Calculated properties

Calculations on Al3As2Sb (P31m) (on the lattice of Ga3As2Sb) with HSE06 yield a calculated energy gap of 1.63 eV.
With LDA, we obtain for Cd2BeZnS2Se2 (Pm, monoclinic) a calculated energy gap of 1.31 eV.
With LDA, we obtain for Co2Al2Si (P-3m1) (+2% uniaxial strain along [0001], other dimensions held) a calculated energy gap of 0.00 eV.
Calculations on ordered Mg0.8Zn0.2S0.4Te0.6 (R3m, rhombohedral) with PBE0 yield a calculated energy gap of 2.86 eV.
With HSE06, we obtain for Ge3HfO8 (C2/m, monoclinic) a calculated energy gap of 3.96 eV.
Calculations on CoFe2Cu2 (P2/m, monoclinic) with HSE06 yield a calculated energy gap of 0.00 eV.
With HISS, we obtain for Rb2Zn2OSe2 (C2/m) a calculated energy gap of 3.49 eV.
With evGW0@r2SCAN, we obtain for ordered Mg0.5Cd0.5HOCl (P3m1, trigonal) a calculated energy gap of 5.62 eV.
Calculations on Au3NbSe3Te (R3m, rhombohedral) with HSE06 yield a calculated energy gap of 1.33 eV.
Calculations on BeInAlSe4 (I-4) with RS-DDH yield a calculated energy gap of 2.67 eV.
With AM05+SOC, we obtain for In2ZnSiTe4 (I-42m) a calculated energy gap of 0.00 eV.
Calculations on Heusler TiRu2Ga (Fm-3m, cubic) with r2SCAN yield a calculated energy gap of 0.00 eV.